Calculated properties

compound  functional  aluminum-fluorine distance in the activated complex (bond being broken) [angstrom]  imaginary frequency of the transition state (magnitude, rigid slab) [1/cm]  Bader charge on the adsorbate in the transition state (net) [e]  zero-point energy correction to the forward activation energy [eV]
decomposition of chemisorbed or physisorbed AlF2 to surface-bound AlF and F on Al/Ir-terminated IrAl(110)  rev-vdW-DF2  2.46  144  0.25  -0.03